DFT results

| Crystal | Space group | Method | Calculated band gap [eV] |
|---|---|---|---|
| Li$_4$Yb(BO$_3$)$_2$ | Pnnm | HSE06 | 1.91 |
| Bi$_2$AmO$_4$Br | P4/mmm | HSE06 | 1.33 |
| Sc$_2$Hf$_4$C$_3$S$_3$ | C2/c | HSE06 | 0.00 |
| Mn$_2$RhI$_6$ | C2/m | HSE06 | 1.08 |
| Y$_3$AgAl | Cmcm | r2SCAN | 0.00 |
| Cu5ZnO8 | F-43m | HSE06 | 2.13 |
| Cs$_2$Te$_2$ | Pbam | r2SCAN+rVV10 | 1.31 |
| C$_5$H$_4$CuN$_3$O | Pnma | r2SCAN+rVV10 | 1.09 |
| RbPb$_2$VCl$_8$ | P2/m | HSE06 | 2.86 |
| Pb$_2$AsI | R-3m | HSE06 | 0.00 |
| K$_2$HfBr$_4$Cl$_2$ | C2/m | HSE06 | 4.38 |
| Ba$_2$InBiSb | P2$_1$/m | HSE06 | 0.00 |
| C$_{12}$H$_{18}$ClIrO | P-1 | r2SCAN+rVV10 | 3.00 |
| Sr$_2$ScReO$_6$ | P2$_1$/c | HSE06 | 1.32 |
| Mn$_2$CoSn | Imm2 | r2SCAN | 0.00 |
| Rb2Li2PaSe4 | C2/m | HSE06 | 2.27 |
| BaSrAs$_2$ | P-62m | HSE06 | 0.66 |
| KSeH | P21/m | HSE06 | 3.80 |
| Li$_5$BiO$_5$ | C2/m | HSE06 | 3.04 |
| AmZnSbO | P4/nmm | HSE06 | 0.00 |
| LiHfCoSn | F-43m | HSE06 | 1.61 |
| Cs$_2$Ga$_2$Sb$_2$O$_7$ | P-3m1 | r2SCAN | 3.93 |
| Na2Cr2TaSe6 | C2/m | HSE06 | 0.80 |
| YMnRuGe$_2$ | I-4m2 | HSE06 | 0.00 |